PBE gives NiPt3SiGe3 (No. 6) an enthalpy of formation of -0.45 eV/atom.
r2SCAN predicts that the (001) face of baddeleyite-type TaNO (thickness t = 10.3 Å) has an EA of 4.98 eV.
r2SCAN gives hexagonal tantalum diboride an electronic density of states near the Fermi level (within about 0.4 eV) of 0.299 states/eV per atom.
PBEsol gives the (100) face of ordered Sc0.8In0.2N (No. 12) (thickness t = 13.8 Å) a surface formation energy of 3.32 J m⁻².
rVV10 predicts that the (100) face of B27 titanium monosilicide (thickness t = 9.7 Å) has an electronic density of states near the Fermi level (within about 0.2 eV) of 0.582 states/eV per atom.
rSCAN predicts that the (0001) surface of A-type Lu2O3 (P-3m1) (17.2 Å film) has an EA of 2.45 eV. As measured, Lu2O3 (Ia-3) has an electron affinity of 2 eV.
PBE+D3(BJ) gives an ultrathin sheet of MoWS3Se (No. 6) (2-layer) (remark: doubtful) an EA of 4.33 eV.
r2SCAN gives the (100) face of D0a AlCu3 (thickness t = 6.3 Å) a mean distance to the closest neighbouring atom of 2.555 angstrom, a slab thickness between the outermost nuclei of 4.348 angstrom and a closest atom–atom distance of 2.534 angstrom.